orthorhombic perovskite rubidium niobate
functional: hybrid DFT (HSE06)
cost of alternating chains (X) in HSE06: 1.02 eV/Å²
cost of alternating along a chain (X) in HSE06: 44.5 eV/Å²
least force constant against tilts in HSE06: 3.1 eV/Å² for each anion that moves